Computed values

Compound	Symmetry	System	Theory	Remark	Result
α-quartz silica	P3221	platinum-for-silicon substitution, charge +1, spin 1/2, about C2 symmetry, nucleus: O with 2 Si at 1.60 to 1.61 Å, 4.27 Å from the atom with the most spin, mean of 2 alike	r²SCAN on HSE06 geometries	the ground state is unsure; in a test radical the isotropic part was over 25% off the all-electron value	¹⁷O isotropic hyperfine coupling constant -5.35 MHz; oxygen-17 anisotropic hyperfine constant b, defined by A∥ = a + 2b -3.41 MHz
monoclinic hafnium oxide	-	ruthenium-for-hafnium substitution, charge +1, spin 3/2, about C1 symmetry, nucleus: O with 1 Ru at 1.92 Å and 2 Hf at 2.21 to 2.23 Å, 1.92 Å from the atom with the most spin	DD-PBE0 on HSE06 geometries	-	¹⁷O isotropic hyperfine coupling constant -4.82 MHz; oxygen-17 anisotropic hyperfine constant b, defined by A∥ = a + 2b -6.74 MHz; ¹⁷O nuclear quadrupole coupling e²Qq/h -5.15 MHz; ∫(ρ↑ − ρ↓) dV over the atom's Voronoi cell 0.204 electrons